First-principles data

1. 2H-WS2 (P63/mmc): GW (G0W0@r2SCAN) calculated Eg 1.56 eV; vs experimental value: band gap 1.4 eV (bulk, indirect)
2. RbCaNpBr6 (P-31c): HSE06 calculated Eg 3.79 eV
3. Au3Zn2In2 (C2/m): r2SCAN calculated Eg 0.00 eV
4. HgFeHF6 (P1): HSE06 calculated Eg 4.45 eV